clean W(110) surface, reaction [C3H4F3S]* + Hf(NMe2)4 → NMe2* + [C3H4F3S]Hf(NMe2)3 (Hf(NMe2)4 = tetrakis(dimethylamido)hafnium) at a full inhibitor layer of CF3C2H4SH (bound by CF3C2H4SH → C3H4SF3* + ½ H2; 6.1 per nm²), less one molecule per cell,, surface cell area 1.48 nm² by optB88-vdW//r2SCAN+rVV10 (remark: not checked against measurements; an inhibitor lifts off the surface, over an unknown barrier; from a constrained structure, not a true saddle; the reference layer relaxed to a lower form) -> apparent activation energy relative to the separated reactants 6.17 eV, activation barrier from the adsorbed state 6.99 eV
amorphous HfO$_2$ with 6.7 OH/nm², reaction O-H* + HfCp(OMe)3 → O-Hf(OMe)3* + CpH (HfCp(OMe)3 = (cyclopentadienyl)trimethoxohafnium) at a full inhibitor layer of aniline (bound by aniline + OH* → C6H6N* + H2O; 4.2 per nm²), surface cell area 1.19 nm² by ωB97M-V//r2SCAN+rVV10 (remark: not checked against measurements; from a constrained structure, not a true saddle; one patch of a glass that a learned potential made) -> apparent activation energy relative to the separated reactants 3.00 eV, activation barrier from the adsorbed state 3.82 eV, transition-state destabilization by the inhibitor (positive if raised), inhibited minus uninhibited surface at their respective best sites 4.52 eV
bare TiN(100) surface, reaction Mo(cht)(CO)3 → Mo(cht)(CO)2* + CO* (and then CO leaves to the gas; Mo(cht)(CO)3 = tricarbonyl(cycloheptatriene)molybdenum) at a full inhibitor layer of bis(dimethylamino)dimethylsilane (bound by SiMe2(NMe2)2 → SiC4H12N* + C2H6N*; 1.1 per nm²), less one molecule per cell,, surface cell area 1.78 nm² by rev-vdW-DF2//r2SCAN+rVV10 (remark: not checked against measurements; a spectator ligand has slipped on or left its metal) -> apparent activation energy relative to the separated reactants -1.16 eV, activation barrier from the adsorbed state 0.44 eV, transition-state destabilization by the inhibitor (positive if raised), inhibited minus uninhibited surface at their respective best sites -0.57 eV
clean Ru(0001) surface, reaction [C3H4F3S]* + Ru(tmm)(CO)3 → [C3H4F3S]Ru(tmm)(CO)2* + CO (Ru(tmm)(CO)3 = tricarbonyl(trimethylenemethane)ruthenium) at a full inhibitor layer of CF3C2H4SH (bound by CF3C2H4SH → C3H4SF3* + ½ H2; 5.7 per nm²), surface cell area 1.57 nm² by optB88-vdW//r2SCAN+rVV10 (remark: not checked against measurements; from a constrained structure, not a true saddle; its electronic state is in doubt) -> apparent activation energy relative to the separated reactants 9.30 eV, activation barrier from the adsorbed state 9.69 eV